First-principles data

r2SCAN meta-GGA run on Al on Ga's site with added H near the interface of amorphous Al2O3 on β-Ga2O3(-201), 2.3 Å into the β-Ga2O3 from interface 1 (remark: one site in one model; its depth differs with its charge; not checked against measurements) finished: binding energy (positive if bound) relative to interstitial H 4.3 Å into the β-Ga2O3 (Fermi level at the VBM of β-Ga2O3) = 0.05 eV, binding energy (positive if bound) relative to interstitial H 4.3 Å into the β-Ga2O3 (Fermi level at mid-gap of β-Ga2O3) = 0.05 eV, binding energy (positive if bound) relative to interstitial H 4.3 Å into the β-Ga2O3 (Fermi level at the CBM of β-Ga2O3) = 0.05 eV